PET-OMAD-S (machine-learned potential) predicts that AgGe2P3 [Imm2] (remark: without LO-TO splitting) has a highest zone-center phonon of 390 cm⁻¹.
PET-MAD-S 1.6 (machine-learned potential) predicts that WTiO4 [I41md] (remark: without LO-TO splitting) has a highest zone-center phonon of 767 cm⁻¹.
r2SCAN+D3(BJ) predicts that C2H5N7O4 [P2_1/c] (P = 1 GPa) (remark: without LO-TO splitting) has a highest zone-center phonon of 3424 cm⁻¹.
PET-OMAD-S+D3(BJ) (machine-learned potential) gives C16H30Si2 [P-1] (remark: without LO-TO splitting) a highest zone-center phonon of 3051 cm⁻¹.
MACE-MPA-0 (machine-learned potential) predicts that MnRu2PtNi4 [P4/mmm] (remark: without LO-TO splitting) has a highest zone-center phonon of 216 cm⁻¹.
rVV10 predicts that C4H10N2S4 [P2_1/c] (remark: without LO-TO splitting) has a highest zone-center phonon of 3276 cm⁻¹.
PET-OMat-S (machine-learned potential) gives Fe2Pt7 [P-62m] (remark: without LO-TO splitting) a highest zone-center phonon of 224 cm⁻¹.
MACE-MPA-0 (machine-learned potential) gives Ti2Pd4Ni2B [I4/mmm] (remark: without LO-TO splitting) a highest zone-center phonon of 561 cm⁻¹.